At the r2SCAN+rVV10 level, polar orthorhombic (Pca21) Hf0.5Zr0.5O2 with Y on 6.25% of the cation sites and F on 3.12% of the anion sites (0 GPa, Hf15Zr15Y2O62F2 quasirandom supercell, single configuration, single domain, 1-axis on the long axis, 3-axis on the polarization vector as defined from cubic fluorite) shows a clamped-ion e33 of 0.60 C/m², an internal-strain contribution to the piezoelectric constant e33 of -2.05 C/m² and an elastic constant C33 without internal-strain relaxation of 426 GPa.

According to HSE06, O interstitial in amorphous Ga-Zn-O (Ga:Zn = 1:1) (at a site where it rests at charge 0 as a peroxide ion, with O bonded to Zn at 2.02 Å, Ga at 2.04 Å, Zn at 2.25 Å, and O bonded to Zn at 1.99 Å, Zn at 2.02 Å, Fermi level at the conduction band minimum, against ½O2) (remark: a learned potential made the glass; not checked against measurements, and a related check on crystals missed; a single hole may be bound too weakly; one site in one model) has an E_form, charge state -1 of -0.10 eV.

At the r2SCAN+rVV10 level, polar orthorhombic HfO2 (space group Pca2₁) (stress-free, uniform polarization reversal with the polar and spacer layers swapping roles) (remark: this method missed its lab check; another path to the same state is lower; real films switch at far lower fields) shows an intrinsic switching field from the maximum slope of the energy path, forward of 17.2 MV/cm and a backward-switching intrinsic E_c, from the steepest gradient of the energy–polarization path of 17.3 MV/cm.

At the TASK on r2SCAN+rVV10 geometries level, a short-circuited capacitor of tetragonal P4mm BaTiO3(001) with Ru-terminated RuAl(001) electrodes (16 cation planes thick, ending in TiO2 below and BaO above, CsCl-type RuAl strained to fit the film, abrupt single-domain model, at the top electrode) (remark: the same calculation in r2SCAN+rVV10 missed its lab check; the electrode is strained by up to 5.9%; carriers spilled into the film in r2SCAN+rVV10, so barriers and fields reflect a pinned band edge, not the interface; includes any change in the interface's bonding) shows a ferroelectric modulation of the electron barrier height (polarisation away from minus towards the electrode) of 0.04 eV.

According to r2SCAN, La/Sc co-doped o-HfO2 (nonpolar Pbcn, 6.25 cation% La, 6.25 cation% Sc, 3.12% of O sites vacant for charge compensation) (no applied stress, one SQS realization with cell contents Hf28La2Sc2O62) (remark: not checked against measurements) has a shortest pseudocubic lattice parameter of 4.946 Å, an intermediate-length cell edge in the pseudocubic setting of 5.242 Å and a longest cell edge in the pseudocubic setting of 5.705 Å.

At the r2SCAN+rVV10 level, the reaction Al* + 3 F* + 2 HI(g) → Al vacancy + AlFI2(g) + 2 HF(g) at a top Al atom (originally bonded to 3 O and 3 F) on fluorinated α-Al2O3(0001) with 15.3×10¹⁴ F/cm² (1.37 nm² supercell) (remark: this method missed its lab check on which materials etch) shows an overall ΔE per removed atom of 5.50 eV.

At the r2SCAN with semicore states level, an In atom (bonded to 5 O at 2.10 to 2.28 Å) in amorphous In-Ga-Zn oxide (In:Ga:Zn = 3:1:2) (defect-free, quenched sample 5) (remark: such values missed their lab check, which had only other elements; a learned potential made the glass) shows a ¹¹⁵In C_Q of -146 MHz.

At the r2SCAN+rVV10 level, 4H-SiC(0001), with one H on each top Si atom, after adsorbing 1.0 HCl per nm² (0.98 nm² supercell) (remark: a rebuilt layer, which a real surface needn't reach; on the hexagonally stacked one of this polytype's two terraces; this method missed its lab check on level shifts) shows an E_VBM − E_vac for the upper half of the slab of -6.50 eV and a LUMO level of the upper half of the slab relative to vacuum of -3.45 eV.

At the rev-vdW-DF2 level, the (10-12) surface of NbSi2 (P6422) (outer planes as cut: NbSi/Nb/NbSi/Si at depths of 0.0/0.5/0.9/1.3 Å) (remark: not checked against measurements) shows a work function of 4.01 eV. Experimentally, NbSi2 (P6222) has a work function of 4.2 eV.

According to r2SCAN on r2SCAN+rVV10 geometries, substitutional N_O at the 180° domain boundary on (100) in tetragonal BaTiO3 (a and b fixed to the SrTiO3 lattice, q = -1, defect site (0.5, 0.5, 0) in the paraelectric reference cell, 65 Å² of wall per defect, wall kept planar as it moves) (remark: not checked against measurements) has an energy barrier for moving the defect-free domain wall over the same wall area of 0.312 eV.

At the RPBE//r2SCAN+rVV10 level, the removal of one surface atom as SiF3(g) on Si(111), with one H on each top Si atom, after adsorbing 3.5 HF per nm² (1.15 nm² cell) (remark: not checked against measurements; a rebuilt layer, which a real surface needn't reach; an upper bound) shows a removal energy of the most easily removed site found, with surface species providing any ligands of 2.74 eV.

At the r2SCAN level, the 11 O atoms (those within 4 Å of the defect) at an O vacancy (charge 0; the missing O was bonded to 1 In and 2 Ga; nearest metals Ga at 1.3 Å, Ga at 1.6 Å, In at 2.2 Å, In at 3.4 Å and Ga at 3.4 Å) in amorphous phase of In-Ga-Zn-O with 1:4:1 cation stoichiometry (remark: not checked against measurements; a learned potential made the glass) shows an average O 1s XPS binding-energy shift (initial-state approximation, referenced to the same atoms without the defect) of -0.01 eV.

At the ωB97M-V//ωB97X-D3(BJ) level, gaseous Zn(OH)(iPr-amd) (name: (N,N'-diisopropylacetamidinato)(hydroxo)zinc) (remark: the ion is at best metastable) shows a contribution of zinc 4s atomic orbitals to the molecular orbital holding the excess electron in the relaxed anion of 49 %, a contribution of oxygen 2p atomic orbitals to the molecular orbital holding the excess electron in the relaxed anion of 7 %, a contribution of nitrogen 2p atomic orbitals to the molecular orbital holding the excess electron in the relaxed anion of 7 %, a share of the attached electron's orbital in the relaxed anion not accounted for by the isolated atoms' occupied shells of 31 % and an RMS radius of the excess-electron orbital in the relaxed anion of 2.3 Å.

At the RPBE on rescaled rev-vdW-DF2 geometries level, the Si-terminated (112) slab of tetragonal WSi2 with N substituted at one Si site 0.5 Å below the surface (nitrogen relaxes away from the ideal site) (remark: the same calculation in rev-vdW-DF2 missed its lab check on pure metals) shows a substitution energy E_sub with NH3 gas minus 3/2 H2 as the N reservoir and solid Si as the Si reservoir of 2.12 eV and a segregation energy E_seg with respect to the same type of site at a depth of 4.4 Å (negative if this site is favoured) of -2.28 eV.

At the r2SCAN+rVV10 on rescaled rev-vdW-DF2 geometries level, the NiSi(010) slab with one W atom substituted at the Ni site 1.6 Å below its Ni/Si-terminated surface (indices refer to a cell with b < a < c) (remark: the same calculation in rev-vdW-DF2 missed its lab check on pure metals) shows a substitution energy of W for Ni relative to solid W and ferromagnetic bulk Ni of 1.64 eV and a segregation energy E_seg with respect to the same type of site at a depth of 5.0 Å (negative if this site is favoured) of -0.69 eV.

According to LAK on r2SCAN geometries, a Zn atom (bonded to 4 O; 3.07 Å from the defect) at an O vacancy (charge 0; the missing O was bonded to 1 In, 1 Ga and 1 Zn; nearest metals In at 1.6 Å, Ga at 1.6 Å, Zn at 2.7 Å, Zn at 3.1 Å and Ga at 3.4 Å) in non-crystalline InGaZnO4 (remark: such values missed their lab check; a learned potential made the glass) has a ⁶⁷Zn quadrupole coupling constant (C_Q) of -25.7 MHz.

At the scalar-relativistic r2SCAN level, an isolated pair of neutral Ne and La atoms (lowest electronic state found, positive if the La end is positive) shows a permanent dipole moment (PDM) at R = 1.1 Å of 0.98 D, a permanent dipole moment (PDM) at R = 1.2 Å of 0.06 D, a permanent dipole moment (PDM) at R = 1.3 Å of -0.58 D, a permanent dipole moment (PDM) at R = 1.4 Å of -0.97 D, a permanent dipole moment (PDM) at R = 1.5 Å of -1.16 D and a permanent dipole moment (PDM) at R = 1.6 Å of -1.22 D.

At the HSE06 on r2SCAN geometries level, an In atom (bonded to 6 O at 2.12 to 2.35 Å) in amorphous phase of In-Ga-Zn-O with 5:1:3 cation stoichiometry (quenched, defect-free, sample ID 1) (remark: such values missed their lab check, which had only other elements; a learned potential made the glass) shows a ¹¹⁵In C_Q of -159 MHz.

At the HSE06 on r2SCAN geometries level, the (111) ESF in BeTe (F-43m, no. 216) shows an electron potential-energy step across the fault, towards the cation face of -0.041 eV.

According to r2SCAN, substitutional Cl on Si sites at the MoSi2(110)/TiN(111) interface (tetragonal MoSi2, N-terminated TiN) (0.71 nm² of interface per solute atom, surface cell ratio 4:9, relative rotation 0.1°, residual TiN strain 0.9% / 0.6%) (remark: not checked against measurements; an idealized interface, with no sites tried inside the TiN; the fracture surfaces are metastable) has a substitutional-solute segregation energy to the MoSi2 fracture surface from bulk MoSi2 (negative for favorable segregation) of -6.37 eV.

At the B2GP-PLYP-D3(BJ)//ωB97X-D3(BJ) level, the gas-phase dissociative electron attachment e⁻ + BCl2(acac) → BCl(acac)⁻ + Cl (acac: acetylacetonato) (remark: not checked against measurements) shows an E_th (thermochemical, 0 K) of 3.00 eV.

At the rev-vdW-DF2 level, an ordered monolayer of the phosphonic acid C10H6F17O3P (R-PO(OH)2 → RPO3H* + ½ H2, R = 1H,1H,2H,2H-perfluorodecyl) on pristine (111) facet of Cu (grafting density 2.6 molecules/nm², 1 per simulation cell) (remark: this kind of calculation missed its lab check; such tilts were far too large) shows a chain tilt angle from the surface normal of 46 deg.

At the PBE0-D3(BJ) level, the gas-phase reaction Mo(OtBu)6 → Mo(OtBu)5 + OtBu shows a d_reactant(Mo-O), leaving ligand of 1.894 Å, a total bond order to the leaving ligand (Wiberg-Mayer analysis) of 0.84, a relaxed bond force constant k_relaxed for the bond that dissociates of 269 N/m, a Q_Bader(L), L = leaving ligand, reactant geometry of -0.50 e and an electronic dissociation energy to frozen fragments of 351 kJ mol⁻¹.

According to rev-vdW-DF2, the TiSi(210) slab with one As atom substituted at the Si site 3.4 Å below its Si/Ti-terminated surface (axes b < c < a) (remark: this method missed its lab check on pure metals) has a substitution energy E_sub with AsH3 gas minus 3/2 H2 as the As reservoir and solid Si as the Si reservoir of -0.58 eV and a segregation energy E_seg with respect to the same type of site at a depth of 5.0 Å (negative if this site is favoured) of -0.01 eV.